AsCoP (P2_1) by r²SCAN + spin-orbit coupling -> electronic band gap at the r2SCAN+SOC level 0.37 eV
Cl6KRe (F-43m) by r²SCAN+rVV10 -> plasma frequency 1.51 eV, vF,rms 2.03 ×10⁵ m/s, product of electrical resistivity ρ and carrier mean free path λ 44.7 ×10⁻¹⁶ Ω m², spin polarization of the current 100 %
CaCs2EuSb2 (P-4m2), Eu-151 Mossbauer data by r²SCAN+rVV10 -> Eu Mössbauer isomer shift with respect to EuF3 -9.6 mm/s, signed quadrupole coupling constant (QCC) of Eu 8.91 mm/s, zz component of the Eu electric-field-gradient tensor in its principal axis system 7.09 ×10²¹ V/m², (Vxx − Vyy)/Vzz at the Eu site 0.00
AgIn5 (Cmmm) by r²SCAN -> electron occupation of the 4d subshell per silver atom 9.8, occupied Ag 4d band center relative to the Fermi level -4.90 eV, electron occupation of the 5s subshell per indium atom 1.3, occupied In 5s band center relative to the Fermi level -4.68 eV, electron occupation of the 5p subshell per indium atom 1.8, occupied In 5p band center relative to the Fermi level -3.66 eV
F6HHgRb (P-1) by r²SCAN -> avg. Bader vol. (Rb) 25.7 Å³, avg. Bader vol. (Hg) 14.4 Å³, avg. Bader vol. (H) 0.8 Å³, avg. Bader vol. (F) 15.3 Å³
Sc5TeSe5 (C2/m) by r²SCAN -> D(EF) 0.46 per eV per atom
Co2Fe2Ge (R-3m) by r²SCAN -> NN Fe–Co separation 2.44 Å, NN Co–Ge separation 2.46 Å
EuMg5Sb4 (P-3m1) by r²SCAN+rVV10 -> Eu-5d N(EF) per eV per Eu atom 0.030, Eu-4f N(EF) per eV per Eu atom 0.62, Sb-5s N(EF) per eV per Sb atom 0.001, Sb-5p N(EF) per eV per Sb atom 0.015